Simulation summary

Crystal	Case	Functional	Remark	Result
Si(100)-(2×1), with one Cl on each dimer atom	etch step Cl2(g) → Cl (near the surface, with no covalent bond to it) + Cl (on a further Si), with none of the surface's bonds parted (the first reaction of Cl2 near the Si-Ge back bond of (*Ge)SiCl3; once the site has reacted with 2 Cl2; Ge in place of two of the site's Si neighbours), 1.18 nm² cell	HSE06-D3(BJ)//r2SCAN+rVV10	not checked against measurements; includes the strain of a crowded layer	adsorption energy before reaction (negative if bound) -0.22 eV
a-SiO2 surface at a coverage of 4.1 F nm⁻²	etch step (*O)SiF3 + COF2(g) → *OCOF + SiF4(g) (COF2 breaking the last Si-O back bond; once the site has reacted with 1 HF), at the Si that starts bonded to F at 1.56, F at 1.57, F at 1.57 and O at 1.61 Å, whose 1.61 Å bond breaks, 1.45 nm² cell	HSE06-D3(BJ)//r2SCAN+rVV10 with a CCSD(T) cluster correction	not checked against measurements; one patch of a glass that a learned potential made; one site of one small amorphous model; the surface is metastable, as it has a lower form	adsorption energy before reaction (negative if bound) -0.20 eV; reaction energy (from the separated reactants to the separated products) -0.30 eV; reaction energy (from the separated reactants to the adsorbed products, before desorption) -0.70 eV; desorption energy of the gaseous product 0.41 eV